LDA (VWN) gives tetragonal CdTaN$_{2}$ (No. 123) a calculated band gap E$_{g}$ of 0.00 eV.
DD-PBE0 gives BaBi2Al2O7 (R32) (+1.5% biaxial strain in the (0001) plane, other dimensions held) a calculated band gap E$_{g}$ of 5.83 eV.